DFT results

monoclinic Ca4PAsI2 (space group P2/m); PET-MAD-S 1.6+D3(BJ) (machine-learned potential); enthalpy of formation: -1.8 eV atom⁻¹
orthorhombic Pd4NbHf (space group Pmmm); TM (remark: doubtful: it includes the strain energy of another functional's geometry); enthalpy of formation: -0.6 eV atom⁻¹
tetragonal AgLaAlCa (space group P4mm); BEEF-vdW; enthalpy of formation: -0.3 eV atom⁻¹
tetragonal SrCaSb (space group I4/mmm); optB88-vdW; enthalpy of formation: -1.0 eV atom⁻¹
VIrGa (space group P-62m); GGA-PBEsol; enthalpy of formation: -0.5 eV atom⁻¹
cubic SnCdCs2I6 (space group Fm-3m); PET-OMat-S (machine-learned potential); enthalpy of formation: -1.1 eV atom⁻¹
Au5In (space group P-62m); GGA-PBEsol; enthalpy of formation: -0.1 eV atom⁻¹
hexagonal Cu2Ca2SiGe (space group P-6m2); r²SCAN; enthalpy of formation: -0.4 eV atom⁻¹
CaTiF6 (space group Fm-3m); r²SCAN+D3(BJ); enthalpy of formation: -3.9 eV atom⁻¹
ZrPt2S2Se4 (space group Cm); optB88-vdW; enthalpy of formation: -0.8 eV atom⁻¹
rhombohedral Sn2Si3 (space group R-3m); PBEsol+SOC (remark: doubtful: it includes the strain energy of another functional's geometry); enthalpy of formation: 0.1 eV atom⁻¹
Ta2NbVN4 (space group Pmm2); r²SCAN+SOC; enthalpy of formation: -1.3 eV atom⁻¹
rhombohedral Mo2VZr2 (space group R-3m); r²SCAN+SOC; enthalpy of formation: 0.1 eV atom⁻¹
tetragonal InPdMg5 (space group P4/mmm); BLYP; enthalpy of formation: -0.3 eV atom⁻¹
monoclinic AuAsO4 (space group C2/c); GGA-PBEsol (remark: doubtful: it relaxed to a cell whose proportions differ from the given one's by over 8%); enthalpy of formation: -0.8 eV atom⁻¹
Ti2CN4 (space group P-3m1); GGA-PBEsol; enthalpy of formation: -0.9 eV atom⁻¹
tetragonal LiNa3Se2 (space group P-4m2); SevenNet-l3i5+D3(BJ) (machine-learned potential); enthalpy of formation: -1.1 eV atom⁻¹
HfV2Al4 (space group I4/mmm); rSCAN (remark: doubtful: it includes the strain energy of another functional's geometry); enthalpy of formation: -0.4 eV atom⁻¹
orthorhombic TaRb2Cl3F (space group Immm); GGA-PBEsol; enthalpy of formation: -1.5 eV atom⁻¹
orthorhombic ZrHf3N2 (space group Amm2); r²SCAN+D3(BJ); enthalpy of formation: -1.4 eV atom⁻¹
cubic ZnOsNa2C6N6 (space group Fm-3m); LDA; enthalpy of formation: 0.0 eV atom⁻¹
tetragonal BaSe3 (space group P4/mbm); PET-OMat-S+D3(BJ) (machine-learned potential); enthalpy of formation: -1.0 eV atom⁻¹
tetragonal Ag3PdHf2 (space group P4mm); HSE (remark: doubtful: it includes the strain energy of another functional's geometry); enthalpy of formation: -0.3 eV atom⁻¹
rhombohedral AlTi2C (space group R-3m); PET-OMat-S (machine-learned potential); enthalpy of formation: -0.7 eV atom⁻¹
monoclinic MgCaSrTeO6 (space group Cm); LDA (remark: doubtful: it includes the strain energy of another functional's geometry); enthalpy of formation: -2.7 eV atom⁻¹
hexagonal Ga3AuMg3Ge2 (space group P-62m); mBEEF; enthalpy of formation: -0.3 eV atom⁻¹
orthorhombic Ti2ScN3 (space group Immm); rSCAN; enthalpy of formation: -2.0 eV atom⁻¹
tetragonal InBa3O4F (space group I4/mcm); r²SCAN; enthalpy of formation: -2.8 eV atom⁻¹
tetragonal CuCa2SrBa (space group P4/mmm); GGA-PBEsol; enthalpy of formation: 0.0 eV atom⁻¹
orthorhombic ZnRh2CaSr (space group Imm2); HSE; enthalpy of formation: -0.5 eV atom⁻¹
trigonal Ir2Si3 (space group P-3m1); PET-OMat-S (machine-learned potential); enthalpy of formation: -0.4 eV atom⁻¹
Mg2Bi2S4IBr (space group Cm); r²SCAN; enthalpy of formation: -1.1 eV atom⁻¹